DFT results

compound  symmetry  case  functional  remark  CBM depth below vacuum [eV]
tetragonal CsCd4As3  P4/mmm  (1 0 2) slab, Cd termination above Cd and As, from the bulk band edges  hybrid DFT (HSE06)  -  3.24
monoclinic ordered GeTe0.75S0.25  P2/c  (0 0 1) slab, Ge termination above Ge and Te3S, from the bulk band edges  hybrid DFT (HSE06)  -  3.69
trigonal TbAl3Cl12  P3_112  (10-12) slab, Cl termination above 2 Cl, from the bulk band edges  hybrid DFT (HSE06)  4f levels left out  3.38
monoclinic Zn3Se2S  Cc  (1 3 -3) slab, Zn3Se2S termination above Zn3Se2S, from the bulk band edges  hybrid DFT (HSE06)  -  3.74